| Crystal | Space group | Case | Functional | Remark | Result |
|---|---|---|---|---|---|
| Pt3In7 | Im-3m | - | OFR2 | doubtful | density of states within about 0.4 eV of the Fermi level 0.287 states/eV per atom |
| PbSi5 | Fmm2 | at 1 GPa | PBEsol | - | density of states within about 0.4 eV of the Fermi level 0.134 states/eV per atom |
| CaPdGa | P21/c | +2% biaxial strain in the (100) plane | r2SCAN | - | density of states within about 0.4 eV of the Fermi level 0.383 states/eV per atom; energy relative to the unstrained cell 3.828 meV/atom; mean in-plane stress, positive in tension 1.420 GPa |
| Mo6Ru7 | R-3m | at the lattice parameters of Mo6Co7 | PBEsol | - | density of states within about 0.4 eV of the Fermi level 0.867 states/eV per atom |
| Nb3HfO8 | Pmmm | uniaxial [100] strain of +2% | PBEsol | - | density of states within about 0.4 eV of the Fermi level 0.507 states/eV per atom; energy relative to the unstrained cell 3.557 meV/atom; uniaxial stress, positive in tension 4.707 GPa |
| MgAgZn2Se4 | Ama2 | - | optPBE-vdW | - | density of states within about 0.4 eV of the Fermi level 0.399 states/eV per atom |
| TaTiW2 | Pm-3m | - | r2SCAN | - | density of states within about 0.4 eV of the Fermi level 1.145 states/eV per atom; energy relative to the Fm-3m order 10.64 meV/atom |
| MnNb2S4Se2 | P3m1 | ferromagnetic (10-10) sheets with alternating magnetization | rVV10 | - | density of states within about 0.4 eV of the Fermi level 0.559 states/eV per atom; largest spin moment on one atom 2.530 μB; energy relative to the ferromagnetic start -172.0 meV per Mn atom |
| Sn3As2Se6 | P-31m | at the lattice parameters of Sn3Sb2Se6 | SOGGA | - | density of states within about 0.4 eV of the Fermi level 0.182 states/eV per atom |
| Nb2AlW12 | I4/m | shear strain of +3% between the [110] and [001] directions | HSE06 | - | density of states within about 0.4 eV of the Fermi level 0.471 states/eV per atom; energy relative to the unstrained cell 4.825 meV/atom; shear stress 3.332 GPa |
| güggenite (MgCu2O3) | - | shear strain of +3% between the [100] and [001] directions | r2SCAN | - | density of states within about 0.4 eV of the Fermi level 0.351 states/eV per atom; energy relative to the unstrained cell 1.805 meV/atom; shear stress 1.927 GPa |
| ScPd2Ni | P4/mmm | ferromagnetic (110) sheets with alternating magnetization | BEEF-vdW | - | density of states within about 0.4 eV of the Fermi level 0.886 states/eV per atom; largest spin moment on one atom 0.000 μB |
| Hf9Pd11 | I4/m | under an applied pressure of 4 GPa | PBEsol | - | density of states within about 0.4 eV of the Fermi level 0.717 states/eV per atom |
| IrRhZnAl | P42/mmc | - | HSE06 | doubtful | density of states within about 0.4 eV of the Fermi level 0.229 states/eV per atom |
| AgAu2Al3In | Amm2 | - | PBEsol | - | density of states within about 0.4 eV of the Fermi level 0.379 states/eV per atom |
| IrNi12Ga3 | P4/mmm | - | PBEsol | - | density of states within about 0.4 eV of the Fermi level 1.139 states/eV per atom; spin polarisation near the Fermi level -14.29 %; largest spin moment on one atom 0.513 μB |
| MnRh5Ga6 | Immm | at the lattice parameters of MnCo5Ga6 | HSE06 | - | density of states within about 0.4 eV of the Fermi level 0.159 states/eV per atom |
| HfWSi2C4 | P3m1 | P3m1-ordered, unlike-pair fraction 20% | vdW-DF2 | - | density of states within about 0.4 eV of the Fermi level 0.348 states/eV per atom |
| Ta8Ru3Zn | P4/mmm | - | r2SCAN | - | density of states within about 0.4 eV of the Fermi level 0.716 states/eV per atom; shear modulus (Hill average) 51.31 GPa; Young's modulus (Hill average) 143.3 GPa; elastic constant C11 279.9 GPa; elastic constant C12 266.1 GPa; elastic constant C13 171.5 GPa |
| MgVN2 | R-3m | ferromagnetic | r2SCAN | - | density of states within about 0.4 eV of the Fermi level 0.283 states/eV per atom; spin polarisation near the Fermi level 73.50 %; largest spin moment on one atom 0.893 μB |
| Cs2NiRhS4 | P2/c | uniaxial [010] strain of -3% | r²SCAN+rVV10 | - | density of states within about 0.4 eV of the Fermi level 0.298 states/eV per atom; spin polarisation near the Fermi level 93.08 %; largest spin moment on one atom 0.961 μB |
| HfCuF6 | R-3 | - | optB88-vdW | - | density of states within about 0.4 eV of the Fermi level 0.329 states/eV per atom; spin polarisation near the Fermi level -99.21 %; largest spin moment on one atom 0.755 μB |
| Hf4MoGa | P4/mcc | - | OFR2 | - | density of states within about 0.4 eV of the Fermi level 0.932 states/eV per atom |
| Sr3MnN3 | P63/m | spins ferromagnetic | PBEsol | - | density of states within about 0.4 eV of the Fermi level 0.468 states/eV per atom; spin polarisation near the Fermi level 54.26 %; largest spin moment on one atom 0.988 μB |
| Ba5Ga5Ge | P-6m2 | - | N12 | - | density of states within about 0.4 eV of the Fermi level 0.474 states/eV per atom |
| Hf3O | P-31c | - | PBEsol | - | density of states within about 0.4 eV of the Fermi level 0.437 states/eV per atom |
| Y3Al | Pm-3m | - | PBEsol | - | density of states within about 0.4 eV of the Fermi level 1.084 states/eV per atom |
| Nb5Sn3C | P63/mcm | at the lattice parameters of Nb5Al3C | PBEsol | - | density of states within about 0.4 eV of the Fermi level 0.557 states/eV per atom |
| Zr2Fe2Ir4CoNi3Ga4 | Fmm2 | - | r2SCAN | - | density of states within about 0.4 eV of the Fermi level 0.498 states/eV per atom; spin polarisation near the Fermi level -1.87 %; largest spin moment on one atom 2.955 μB |
| Au4SnGeSb2 | Imma | Imma order with 62% unlike pairs | r²SCAN+SOC | - | density of states within about 0.4 eV of the Fermi level 0.412 states/eV per atom |
| Ta2WTiSe8 | P-6m2 | - | r²SCAN+D3(BJ) | - | density of states within about 0.4 eV of the Fermi level 0.428 states/eV per atom |
| Ag2CrO2 | P-3m1 | FM configuration | PBEsol | - | density of states within about 0.4 eV of the Fermi level 0.422 states/eV per atom; spin polarisation near the Fermi level 85.67 %; largest spin moment on one atom 2.551 μB |